Simulation summary

rhombohedral In3ScS6 in R3, rhombohedral
functional: r2SCAN+rVV10
magnetic moment per atom: 0.0 μB per atom

orthorhombic SnCu3Li5Na6Te9 in C222_1, orthorhombic
functional: HSEsol
magnetic moment per atom: 0.0 μB per atom

hexagonal NiFeSi in P6_3/mmc, hexagonal
functional: DFT-r2SCAN
magnetic moment per atom: 0.0 μB per atom

rhombohedral ReGaI6 in R3m, rhombohedral
functional: r2SCAN+rVV10
magnetic moment per atom: 0.0 μB per atom

hexagonal Sc2FeCuO5 in P-6m2, hexagonal
functional: DFT-r2SCAN
magnetic moment per atom: 0.0 μB per atom

monoclinic Ni3NbSe5 in P2_1/m, monoclinic
functional: r2SCAN+rVV10
magnetic moment per atom: 0.0 μB per atom

Li4NbV2Mo5N12 in P321
functional: DFT-r2SCAN
magnetic moment per atom: 0.0 μB per atom

NiTiSiO5 in Cc
functional: r2SCAN+U
remark: the magnetic order is undecided
magnetic moment per atom: 0.0 μB per atom

NiPd4Cu3 in Im-3m
functional: DFT-r2SCAN
magnetic moment per atom: 0.0 μB per atom

tetragonal CdK4SF4 in I4/mmm, tetragonal
functional: DFT-r2SCAN
magnetic moment per atom: 0.0 μB per atom

monoclinic ZrScAg3Te5 in P2_1/m, monoclinic
functional: r2SCAN+rVV10
magnetic moment per atom: 0.0 μB per atom

Cu3NiO5 in P-1
functional: DFT-HSE06
magnetic moment per atom: 0.0 μB per atom

monoclinic Mo2YN3 in P2_1/c, monoclinic
functional: DFT-r2SCAN
magnetic moment per atom: 0.0 μB per atom

NiCo3S4 in P1
functional: r2SCAN+rVV10
magnetic moment per atom: 0.0 μB per atom

Na3V2Mn2H12 in P-4
functional: r2SCAN+rVV10
remark: the magnetic order is undecided
magnetic moment per atom: 0.8 μB per atom

inverse spinel TiMg2O4 in Imma, orthorhombic
functional: DFT-r2SCAN
magnetic moment per atom: 0.0 μB per atom

orthorhombic Sc2CaO4 in Cmcm, orthorhombic
functional: DFT-r2SCAN
magnetic moment per atom: 0.0 μB per atom

monoclinic FeNiCuKrS4 in P2_1/c, monoclinic
functional: r2SCAN+rVV10
magnetic moment per atom: 0.0 μB per atom

ilmenite-type ZnSiO3 in R-3
functional: DFT-HSE06
magnetic moment per atom: 0.0 μB per atom

tetragonal CuMnThLaP2O2 in P4/nmm, tetragonal
functional: DFT-r2SCAN
magnetic moment per atom: 0.0 μB per atom

B20 TcSi
functional: DFT-r2SCAN
magnetic moment per atom: 0.0 μB per atom

Mn3Co2Ge5 in C2/m
functional: DFT-r2SCAN
magnetic moment per atom: 0.0 μB per atom

monoclinic Sn4YKS10 in C2/m, monoclinic
functional: r2SCAN+rVV10
magnetic moment per atom: 0.0 μB per atom

orthorhombic InNiCu2 in Pnma, orthorhombic
functional: DFT-r2SCAN
magnetic moment per atom: 0.0 μB per atom

trigonal CrGa2Te4 in P-3m1, trigonal
functional: r2SCAN+rVV10
remark: the magnetic order is undecided
magnetic moment per atom: 0.5 μB per atom

cubic CoFeMn2 in F-43m, cubic
functional: DFT-r2SCAN
remark: the magnetic order is undecided
magnetic moment per atom: 1.1 μB per atom

triclinic NaLi4Sc6Cr3O36C10 in P-1, triclinic
functional: DFT-r2SCAN
magnetic moment per atom: 0.0 μB per atom

hexagonal MoThHgSe6 in P-62c, hexagonal
functional: r2SCAN+rVV10
magnetic moment per atom: 0.0 μB per atom

trigonal RhSbTeO6 in P31c, trigonal
functional: r2SCAN+rVV10
magnetic moment per atom: 0.0 μB per atom

LaAu2O in P4/nmm
functional: DFT-r2SCAN
remark: the magnetic order is undecided
magnetic moment per atom: 0.1 μB per atom

Fe3Rh2 in R-3m
functional: DFT-r2SCAN
magnetic moment per atom: 2.3 μB per atom
lab value: Fe0.6Rh0.4 (alloy): saturation moment per atom = 2.26 μB (0 K)

monoclinic Hf3O5 in P2_1/m, monoclinic
functional: DFT-r2SCAN
magnetic moment per atom: 0.0 μB per atom